Simulation summary

Compound, Space group, Method, Result
W4TbNa5O16, "I4_1/a, No. 88", r2SCAN meta-GGA, in-plane (ab) hole effective mass 14 m₀; hole effective mass along c 11 m₀
Hg2PBr, "Pmma, No. 51", r2SCAN+rVV10, hole effective mass along the b axis 0.17 m₀; hole eff. mass (a direction) 1.6 m₀; hole effective mass along c 28 m₀